Computed values

Within DFT-HSE06, a Zn-on-In substitution complexed with a Zn-on-In substitution in bixbyite indium sesquioxide [Ia-3] (charge -1, spin 1/2, on the In site with 6 O at a mean 2.18 Å and the In site with 6 O at a mean 2.19 Å, about C1 symmetry, nucleus: In with 6 O at 2.14 to 2.21 Å, 3.97 Å from the atom with the most spin) (remark: this charge is never the stable one) is found to have an e²Qq/h of ¹¹⁵In of 167 MHz, a nuclear quadrupole coupling asymmetry η of 0.35, a spin density integrated over the atom's Voronoi cell of 0.000 electrons, a local s-channel spin population (PAW-sphere projection) of -0.002 electrons and a d-orbital spin population in the atom's PAW sphere of 0.001 electrons.